formula	space group	expt.	functional	remark	energy of formation [eV/atom]
ordered W0.25Mo0.75Ru	P-6m2	-	OFR2	doubtful: it includes the strain energy of another functional's geometry	0.1
In3 Mg4	Immm	-	DFT (r2SCAN)	-	-0.1
Co1 Cu2 Sc3	P4/mmm	-	DFT-PBEsol	-	-0.3
Na3HClF	C2/m	-	SevenNet-l3i5 (machine-learned potential)	-	-1.5
Bi1 Si1 Te3	P-31m	-	PBEsol+D3	-	-0.2
C2 Hf3 N2 Zr1	R3m	-	DFT (r2SCAN)	-	-1.6
monoclinic yttria	-	Y2O3 (cubic, Ia-3): formation enthalpy = -455.4 kcal/mol (298 K)	hybrid DFT (HSE06)	-	-3.7
Pt3 Sc1 Ti3 Y2	Amm2	-	SevenNet-l3i5 (machine-learned potential)	-	-0.9